Simulation summary

Task: estimate the r2SCAN+rVV10 result for a self-trapped hole (STH) in ZrS3 (Cmcm, #63) (remark: no self-trapped carrier was found).
Answer: E_ST 0.00 eV

Q: What does r2SCAN+rVV10 give for Pt3AlO8 (R-3m, #166)?
A: The Pt local moment is 0.12 Bohr magnetons.

Q: What does HSE06 give for a statistically disordered mixed crystal of AlSb1−xNx (x = 0.073) (F-43m, #216)?
A: The bandgap calculated with spin–orbit coupling (SOC) is 0.66 eV.

Q: What does HSE06 give for the Nb-F pair (Nb(Hf)–F(i)) in monoclinic HfO2 (remark: Nb_Hf–F_i can rearrange into a lower defect; F_i can rearrange into a lower defect)?
A: The E_bind (positive = bound) for E_F = E_v + E_g/2 is 0.31 eV and the E_bind (positive = bound) for n-type limit, E_F = E_c is -0.02 eV.

Task: estimate the r2SCAN+rVV10 with HSE06 band edges result for interstitial Ru (Ru(i)) in 2H-MoS2 (P6_3/mmc, #194) (remark: further charges may be stable).
Answer: N_unpaired (q = +2) 0.00, N_unpaired (q = -1) 1 and N_unpaired (q = -2) 0.00

Task: estimate the r2SCAN+rVV10 result for the BaSrTeSe(21-34) surface (R3m, #160) (terminated by BaSrTeSe over BaSrTeSe, from the bulk band edges).
Answer: electron affinity 2.5 eV

Q: What does r2SCAN give for the YPt3P(001) surface (P4mm, #99) (terminated by Y over Pt)?
A: The work function φ is 3.5 eV.

Q: What does r2SCAN give for a dilute Sr solute in Zr5Sb3S (P63/mcm) (remark: it replaces Zr)?
A: The solution energy referenced to the solute chemical potential at saturation is 1.59 eV and the volume change is 14.0 Å³ per solute atom.